Calculations on germanium on the arsenic site in tetragonal barium copper arsenide BaCu6As2 (space group P4/mmm) (25% Ge) with optB88-vdW yield a DOS within ~0.4 eV of EF of 0.330 states/eV per atom.
Calculations on chromium on the niobium site in cubic niobium-three-tin (1 in 24) with PBEsol yield a substitutional energy of 0.8 eV.
With r²SCAN+SOC, we obtain for Ni substituting for Co in HoCoIn5 (space group P4/mmm) (1 in 4) a total magnetization of the cell of 13.83 μB, a largest on-site spin moment of 3.483 μB and a largest absolute orbital contribution to an atom's magnetic moment of 1.634 μB.
Calculations on a neutral zinc-on-niobium antisite in tetragonal intermetallic NbZn2Ga (space group P4/mmm) (32-atom cell, from the pure elements) with PET-MAD-S 1.6 (machine-learned potential) yield an E_f of 2.0 eV.